| crystal | case | method | remark | dissociation energy at 0 K [eV] |
|---|---|---|---|---|
| the gas-phase dissociation ZnCl(acac)⁻ → Zn(acac) + Cl⁻ | acac: acetylacetonato | ωB97M-V//ωB97X-D3(BJ) | not checked against measurements | 1.60 |
| the gas-phase dissociation GeMeEt⁺ → GeMe + C2H5⁺ | - | ωB97M-V//ωB97X-D3(BJ) | not checked against measurements | 2.85 |
| anion dissociation (GeH$_3$Br⁻ → GeH$_2$Br + H⁻, gas phase) | - | ωB97M-V//ωB97X-D3(BJ) | not checked against measurements | 3.09 |
| reaction CoF(NH$_2$)⁺(g) → Co(NH$_2$)⁺(g) + F(g) | - | ωB97M-V//ωB97X-D3(BJ) | not checked against measurements; a ground state's spin is unsure | 3.37 |
| gas-phase dissociation Ga(OMe)2⁺ → Ga(OMe)⁺ + OCH3 | - | ωB97M-V//ωB97X-D3(BJ) | not checked against measurements; unsure, as CCSD(T) disagrees | 2.90 |
| reaction IrF(CO)$_3$⁺(g) → Ir(CO)$_3$⁺(g) + F(g) | - | ωB97M-V//ωB97X-D3(BJ) | not checked against measurements | 3.36 |
| gas-phase dissociation SiH2(OSiMe3)⁺ → SiH2⁺ + OSiMe3 | - | ωB97M-V//ωB97X-D3(BJ) | not checked against measurements | 6.85 |
| gas-phase dissociation AlCl(NHMe)⁺ → AlCl + NHMe⁺ (rearranged) | - | ωB97M-V//ωB97X-D3(BJ) | not checked against measurements | 0.85 |
| gas-phase dissociation NHMe⁺ (rearranged) → CH2=NH⁺ + H | parent molecule: methylaminyl radical | ωB97M-V//ωB97X-D3(BJ) | not checked against measurements | 5.19 |
| reaction Se(SiH$_3$)$_2$⁺(g) → Se(SiH$_3$)⁺(g) + SiH$_3$(g) | - | ωB97M-V//ωB97X-D3(BJ) | not checked against measurements | 3.59 |
| loss of F⁻ from the loosely bound CHFBrI⁻ complex to give CHBrI in the gas phase | - | ωB97M-V//ωB97X-D3(BJ) | not checked against measurements | 2.53 |
| the gas-phase dissociation ZrEtCl2⁺ → ZrCl2 + C2H5⁺ | - | ωB97M-V//ωB97X-D3(BJ) | not checked against measurements | 4.22 |
| the gas-phase dissociation RhCp(CO)⁻ → RhCp⁻ + CO | - | ωB97M-V//ωB97X-D3(BJ) | not checked against measurements | 2.63 |
| gas-phase dissociation SiCl3(dmp)⁺ → SiCl3 + dmp⁺ (rearranged) | dmp: 3-dimethylaminopropyl | ωB97M-V//ωB97X-D3(BJ) | not checked against measurements | 1.23 |
| the gas-phase dissociation GaOI⁺ → GaI + O⁺ | - | ωB97M-V//ωB97X-D3(BJ) | not checked against measurements | 7.32 |
| anion dissociation (POF$_2$⁻ → PF$_2$ + O⁻, gas phase) | - | ωB97M-V//ωB97X-D3(BJ) | not checked against measurements | 6.93 |
| gas-phase fragmentation reaction [Mo(CO)2(PH3)]⁺ → [PH3]⁺ + Mo(CO)2 | - | ωB97M-V//ωB97X-D3(BJ) | not checked against measurements; a ground state's spin is unsure | 4.76 |
| gas-phase fragmentation of TaS$_2$⁺ to S⁺ and neutral TaS | - | ωB97M-V//ωB97X-D3(BJ) | not checked against measurements; a ground state's spin is unsure | 7.20 |
| the gas-phase dissociation AlEtCl2⁻ → AlEtCl + Cl⁻ | - | ωB97M-V//ωB97X-D3(BJ) | not checked against measurements | 2.31 |
| gas-phase dissociation CoCp(C2H4)2⁻ → Co(C2H4)2⁻ + Cp | - | ωB97M-V//ωB97X-D3(BJ) | not checked against measurements; the double hybrid and the other functionals disagree; spin-contaminated | 2.91 |
| the gas-phase dissociation GeHF2Cl⁺ → GeF2Cl⁺ + H | - | ωB97M-V//ωB97X-D3(BJ) | not checked against measurements | 0.87 |
| gas-phase dissociation ZrCpMe2⁻ → ZrMe2⁻ + Cp | - | ωB97M-V//ωB97X-D3(BJ) | not checked against measurements; a ground state's spin is unsure | 4.20 |
| gas-phase dissociation ScMe2(OH)⁻ → ScMe2 + OH⁻ | - | ωB97M-V//ωB97X-D3(BJ) | not checked against measurements | 4.22 |
| gas-phase dissociation IrCp(PF3)⁺ → Ir(PF3)⁺ + Cp | - | ωB97M-V//ωB97X-D3(BJ) | not checked against measurements | 4.57 |